Calculated properties

[DFT-HSE06] Zn4Cd3Se7 in R3, neutral vacant Se site (next to 2 Cd and 2 Zn), 28-atom simulation cell: mean outward shift of the defect site's first shell of neighbours = -0.141 Å, largest shift of a host atom = 0.732 Å
[BEEF-vdW] Pu4S3OF4 in I-42m (remark: doubtful): density of states within about 0.4 eV of the Fermi level = 1.366 states/eV per atom, spin polarisation near the Fermi level = 99.99 %
[DFT-r2SCAN] Cu5AgNi in I4mm, neutral vacant Cu site (site 4 of 5), 35-atom simulation cell: mean outward shift of the defect site's first shell of neighbours = -0.019 Å, largest shift of a host atom = 0.056 Å
[DFT-HSE06] LiMgCl2Br in P21/m: calculated smallest direct gap = 6.168 eV
[r2SCAN+D3(BJ)-ATM] ZrTiTe3 in P21/m, (010) surface, 9.5 Å film: work function = 4.55 eV
[HSE06+D3] HfTe5 in Cm, ultrathin sheet, 1L: mean distance to the nearest neighbour = 2.885 Å, height between the outermost atoms = 4.011 Å, lattice constant a = 3.945 Å, lattice constant b = 14.02 Å
[DFT-PBEsol] Li3PSe4 in I-42m: energy of formation = -0.74 eV per atom
[HISS] ordered ScP0.5As0.5 in R-3m, (11-20) surface, 7.5 Å thick film (remark: doubtful: it includes the strain energy of another functional's geometry): surface energy = 1.56 J/m²
[DFT-HSE06] ordered PbS0.625Se0.375 in Pmm2, neutral Se self-interstitial, 32-atom simulation cell: calculated widest gap near the Fermi level = 0.755 eV, calculated gap between filled and empty levels = 0.755 eV
[DFT-r2SCAN] Sc5IrIn4 in P4/mmm, (110) surface, 6.7 Å film (remark: doubtful): surface energy = 1.19 J/m²
[optPBE-vdW] ZnPd2Pt5 in I4/mmm, Ir-on-Pt substitution (next to 8 Pt and 4 Zn), 1-in-25 replacement: density of states within about 0.4 eV of the Fermi level = 1.031 states/eV per atom
[DFT-PBEsol] AlGa2InS6 in C2/c, (001) surface, 9.3 Å thick film: surface energy = 0.46 J/m²